DFT results

formula & space group & case & functional & remark & Eb (positive means attraction) for (Mg_B-N_B)^2- from Mg_B^- + N_B^- [eV] \\
\hline
h-BN & P63/mmc & Mg on B's site next to N on B's site & r²SCAN & Mg_B–N_B(-2) has rearranged away from the named sites; some electrons of Mg_B–N_B(-2) may be the host's own; the host may rearrange around Mg_B–N_B(-2); the host may rearrange around N_B(-1) & 0.68 \\